First-principles data

crystal & space group & theory & remark & ΔH_mix relative to MgTl (Pm-3m) and MgAg (Pm-3m) [meV/atom] \\
\hline
AgTl3Mg4 & Im-3m & DFT-LDA & doubtful: it includes the strain energy of another functional's geometry & 47.98 \\